DFT results

According to MACE-MPA-0 (machine-learned potential), PbGe8Si3 in P3m1 (+0.75% shear strain between [1-100] and [11-20]) has a lowest optical phonon at the zone centre (negative if imaginary) of 33.22 cm⁻¹.
At the DFT-r2SCAN level, TaAgCo4 in F-43m (on the lattice of TaRhCo4) (remark: doubtful) shows a lowest optical phonon at the zone centre (negative if imaginary) of -135.5 cm⁻¹.
According to DFT-r2SCAN, CaLaLiS3 in C2/m has a lowest optical phonon at the zone centre (negative if imaginary) of 64.79 cm⁻¹, a mean electronic relative permittivity of 5.162 and a long-wavelength refractive index (mean over directions) of 2.272.
At the DFT-r2SCAN level, La2Br4ICl in Amm2 shows a lowest optical phonon at the zone centre (negative if imaginary) of 49.22 cm⁻¹, a mean electronic relative permittivity of 3.934 and a long-wavelength refractive index (mean over directions) of 1.984.
According to DFT-PBEsol, CrAg3Te4 in P-43m has a lowest optical phonon at the zone centre (negative if imaginary) of 29.91 cm⁻¹.
According to DFT-r2SCAN, Ru3Pt2Ni in P4/mmm has a lowest optical phonon at the zone centre (negative if imaginary) of 87.69 cm⁻¹.
At the PET-OMAD-S (machine-learned potential) level, wolframite-type MgWO4 in P2/c shows a lowest optical phonon at the zone centre (negative if imaginary) of 96.97 cm⁻¹.
At the DFT-PBEsol level, BaCaZn2Ge2 in P-3m1 (with the lattice vectors of BaCaZn2Sn2) (remark: doubtful: it relaxed to a cell whose proportions differ from the given one's by over 8%) shows a lowest optical phonon at the zone centre (negative if imaginary) of -35.57 cm⁻¹.
According to PET-OMAD-S+D3(BJ) (machine-learned potential), BF2 in P21/c (at 2 GPa) (remark: doubtful: it relaxed to a cell whose proportions differ from the given one's by over 8%) has a lowest optical phonon at the zone centre (negative if imaginary) of 60.38 cm⁻¹.
At the DFT-PBEsol level, orthorhombic molybdenum monoboride (ε_biax = +1% in the (010) plane, all other strains zero) shows a lowest optical phonon at the zone centre (negative if imaginary) of 196.4 cm⁻¹.
At the HISS level, beta-hafnium molybdate (+3% axial strain in the [100] direction) shows a lowest optical phonon at the zone centre (negative if imaginary) of 66.37 cm⁻¹.
According to DFT-PBEsol, Pt2CuAs in Fm-3m has a lowest optical phonon at the zone centre (negative if imaginary) of 97.28 cm⁻¹.
According to DFT-r2SCAN, Ca4Pd in Pm-3m has a lowest optical phonon at the zone centre (negative if imaginary) of 59.27 cm⁻¹.
According to DFT-PBEsol, MnCoZn4 in P4/mmm (-1% axial strain in the [100] direction) has a lowest optical phonon at the zone centre (negative if imaginary) of 87.03 cm⁻¹.
At the DFT-r2SCAN level, ZnCdSn2P3As in P1 ((001)-plane biaxial strain: +2%) shows a lowest optical phonon at the zone centre (negative if imaginary) of 66.84 cm⁻¹.
At the SevenNet-l3i5 (machine-learned potential) level, Ni5ZnAl2 in Cmmm shows a lowest optical phonon at the zone centre (negative if imaginary) of 107.9 cm⁻¹.
At the PET-OMat-S (machine-learned potential) level, BaYAu2 in P4/mmm shows a lowest optical phonon at the zone centre (negative if imaginary) of 43.35 cm⁻¹.
At the DFT-r2SCAN level, Cu3Sc3SiSe8 in P-4 ((001)-plane biaxial strain: -3.6%) shows a lowest optical phonon at the zone centre (negative if imaginary) of 29.01 cm⁻¹.
According to rVV10, WTiS2Se2 in P3m1 has a lowest optical phonon at the zone centre (negative if imaginary) of 22.42 cm⁻¹.
At the DFT-r2SCAN level, Pb2ZnSeS2 in C2/c (with the lattice vectors of Pb2SnSeS2) shows a lowest optical phonon at the zone centre (negative if imaginary) of -140.7 cm⁻¹.
At the PET-OMat-S (machine-learned potential) level, Zr2Pt2AlSb in I-42d (with the lattice vectors of Zr2Ni2AlSb) shows a lowest optical phonon at the zone centre (negative if imaginary) of 114.7 cm⁻¹.
At the DFT-HSE06 level, AgZnSn in F-43m shows a lowest optical phonon at the zone centre (negative if imaginary) of 95.17 cm⁻¹.
At the SevenNet-l3i5 (machine-learned potential) level, Cs2KPdCl5F in Cm (with the lattice vectors of Rb2KPdCl5F) shows a lowest optical phonon at the zone centre (negative if imaginary) of 40.38 cm⁻¹.
At the DFT-r2SCAN level, zinc silicate-II shows a lowest optical phonon at the zone centre (negative if imaginary) of 103.6 cm⁻¹, a mean lattice thermal conductivity at 300 K of 10.41 W/(m K), a lattice thermal conductivity across the c axis at 300 K of 10.08 W/(m K), a lattice thermal conductivity along the c axis at 300 K of 11.06 W/(m K) and a mean lattice thermal conductivity at 300 K with a single isotope of each element of 10.67 W/(m K).